DFT results

With r²SCAN+rVV10, we obtain for C$_9$H$_8$ClN$_9$O$_6$ (P-1, No. 2) a mean electron mass of 6.50 electron masses.
Calculations on BaBi$_2$PdPt (P2$_1$/m, No. 11) with r²SCAN+rVV10 yield a states at the Fermi level of 0.51 per eV per atom.
With r²SCAN+rVV10, we obtain for Cu$_2$Na$_2$Te$_4$Ti (C2/m, No. 12) a volume of 24.2 Å³ per atom.
Calculations on Al$_8$Cr$_4$Tm (I4/mmm, No. 139) with DFT-r2SCAN yield a nearest neighbours (Cr–Cr) of 2.59 Å, a nearest neighbours (Cr–Al) of 2.60 Å, a nearest neighbours (Al–Al) of 2.73 Å and a nearest neighbours (Tm–Al) of 3.12 Å.